{"compound": "intermetallic TiAl", "space_group": "P4/mmm, No. 123", "system": "freestanding (111) thin film (t = 3.01 nm), hkl and uvw in the 4-atom cell basis, number of atomic layers = 13, temperature 300 K, transport direction [112̄]", "method": "PBEsol on rescaled r2SCAN geometries", "remark": "not checked against measurements; functionals differ widely on its moments", "ballistic Landauer conductance per unit width at μ − EF = -0.2 eV [G₀/nm]": 21.0, "ballistic Landauer conductance per unit width at μ − EF = -0.1 eV [G₀/nm]": 19.8, "ballistic Landauer conductance per unit width at μ − EF = +0.1 eV [G₀/nm]": 19.8, "ballistic Landauer conductance per unit width at μ − EF = +0.2 eV [G₀/nm]": 20.2}